Ba2Zn3Ga4Sn in P-4m2, neutral Ba interstitial, 30-atom cell, from the pure elements / PBEsol / E_form 2.4 eV
hexagonal Zr5In3 in P63/mcm, No. 193, neutral missing Zr atom (v_Zr) (8-fold site), in the zirconium-rich limit, using a cell of 32 atoms / LDA (remark: doubtful: it includes the strain energy of another functional's geometry) / E_form 2.9 eV
hexagonal bismuth (Bi) in P63/mmc, No. 194, neutral single vacancy (v_Bi), 32-atom simulation cell, with respect to the elemental phases / MACE-MPA-0 (machine-learned potential) / E_form 0.7 eV [experiment: Bi (rhombohedral, R-3m): vacancy formation energy 0.35 eV]
CdHg5SeTe5 in P1, neutral Se-on-Hg antisite (site 4 of 5), 24-atom cell, from the pure elements / PBEsol+D3(BJ) (remark: doubtful: it includes the strain energy of another functional's geometry) / E_form 1.5 eV